Calculated properties

rev-vdW-DF2 with spin-orbit coupling predicts that a 4-layer stack of MoS2 in AbA BcB CbC AcA stacking (sites lettered from the bottom, anions in capitals) (remark: not checked against measurements) has a share of the conduction band minimum on layer 1 from the bottom of 18 %, a share of the conduction band minimum on layer 2 from the bottom of 32 %, a share of the conduction band minimum on layer 3 from the bottom of 32 % and a share of the conduction band minimum on layer 4 from the bottom of 18 %. r²SCAN+rVV10 gives a 4-layer stack of InSe in AbbA CaaC BccB CbbC stacking (registry given bottom first, anions in caps) (remark: not checked against measurements) a share of the conduction band minimum on layer 1 from the bottom of 21 %, a share of the conduction band minimum on layer 2 from the bottom of 31 %, a share of the conduction band minimum on layer 3 from the bottom of 29 % and a share of the conduction band minimum on layer 4 from the bottom of 19 %. rev-vdW-DF2 with spin-orbit coupling predicts that AbA/BaB/AcA/CaC-stacked 4-layer MoSe2 (registry given bottom first, anions in caps) (remark: not checked against measurements) has a share of the conduction band minimum on layer 1 from the bottom of 20 %, a share of the conduction band minimum on layer 2 from the bottom of 44 %, a share of the conduction band minimum on layer 3 from the bottom of 27 % and a share of the conduction band minimum on layer 4 from the bottom of 9 %. r²SCAN+rVV10 gives a 4-layer stack of H-MoTe2 in AbA BcB CaC BcB stacking (registry given bottom first, anions in caps) (remark: not checked against measurements) a share of the conduction band minimum on layer 1 from the bottom of 28 %, a share of the conduction band minimum on layer 2 from the bottom of 40 %, a share of the conduction band minimum on layer 3 from the bottom of 22 % and a share of the conduction band minimum on layer 4 from the bottom of 10 %. r²SCAN+rVV10 predicts that multilayer WS2 (N = 4 layers) in AbA/BcB/CaC/AbA registry (registry given bottom first, anions in caps) (remark: not checked against measurements) has a share of the conduction band minimum on layer 1 from the bottom of 100 %, a share of the conduction band minimum on layer 2 from the bottom of 0.00 %, a share of the conduction band minimum on layer 3 from the bottom of 0.00 % and a share of the conduction band minimum on layer 4 from the bottom of 0.00 %.